Computed values

Task: estimate the GGA-PBEsol result for the band of the bend of OH bonded to Si (mixed with the Si-O stretch of OH bonded to Si; motion of the slab's own bonds; 4 modes per cell) at the reacting site after the step O-SiMe3* + SiCl4 → O-SiCl3* + SiMe3Cl (earlier: SiMe3(NMe2) binds at O-H and loses NMe2 as HNMe2) on α-cristobalite SiO2(101) with 4.9 single silanols per nm² (1.6 nm² cell) (remark: not checked against measurements; the product may have lower forms).
Answer: infrared intensity I⊥ (per cell, field perpendicular to the surface plane) 240 km/mol